Computed values

Formula & System & Functional & Largest O-Sn-O angle [degrees] \\
\hline
gaseous SnMe(OH)3⁻ & doublet, anion of: trihydroxo(methyl)tin & ωB97X-D3(BJ) & 159 \\